Simulation summary

Crystal, Space group, Theory, Remark, Wavenumber of the lowest-lying optical phonon at the Brillouin zone centre (negative if imaginary) [cm-1]
Zn₂SiF₈, C2/m, DFT-PBEsol, -, 73.58
BaZrP2, R-3m, DFT-PBEsol, -, 102.5
Mg2MnPd3, P-3m1, SevenNet-l3i5 (machine-learned potential), not the ground state, 39.14
Fe₂Ca₂Ge₂N, C2/m, DFT-PBEsol, -, 136.5
Ir₂TaYSb₂, Pmn2₁, PET-OMAD-S+D3(BJ) (machine-learned potential), -, 73.79
Pt₂RhMg₃, P3̄m1, SevenNet-0 (machine-learned potential), -, 43.05
ZnAu₃Y₃Mg₂, Amm2, PET-OMat-S (machine-learned potential), -, 60.83
BaSr2Zn4, Immm, DFT-PBEsol, -, 55.19
GaIn₄Te₅, Immm, DFT-PBEsol, -, 35.10
ZnNi₂Co, R3̄m, MACE-MPA-0 (machine-learned potential), -, 96.58
Ta4AlGe, I422, DFT-PBEsol, -, 94.27
Bi3Se3O, P63/m, DFT-PBEsol, -, 23.17
WYN₃, C2/m, SevenNet-0 (machine-learned potential), doubtful: it relaxed to a cell whose proportions differ from the given one's by over 8%, 69.91
MoWTa₂C₄, P3m1, MACE-MPA-0 (machine-learned potential), -, 74.49
HT-PtTiGe, Pnma, PET-MAD-S 1.6 (machine-learned potential), -, 57.71
Sn₃Pd₂RhYLa₂, Amm2, DFT-PBEsol, -, 84.90
Zn₂PdMg₄, R3̄m, DFT-PBEsol, -, 79.62
Ni₃CoFe₂, Cmmm, DFT-PBEsol, -, 176.6
Zn₄Au₂Mg₃, C2/m, PET-MAD-S 1.6 (machine-learned potential), -, 62.20
In₉Rh₂, P2₁/c, PET-OMAD-S (machine-learned potential), -, 14.72
Bi₅Y₆Te, C2/m, DFT-PBEsol, -, 49.30
Ti7Sn4, R-3m, DFT-PBEsol, -, 69.37
PtIr₂Ti₃, P4/mmm, DFT-PBEsol, -, 65.45
Pb4SnS2Se3, R-3m, SevenNet-0 (machine-learned potential), -, 11.80